First-principles data

Q: What does PBEsol's harmonic phonons, and in part a learned potential's expansion of a structure that it relaxed and DFT didn't give for InK3Br3Cl [Pm-3m, #221]?
A: The bandgap shift ΔEg due to zero-point motion is -116 meV, the band gap shift ΔEg at room temperature with respect to the static-lattice value is -412 meV and the dE_g/dT near 300 K is -1.113 meV/K.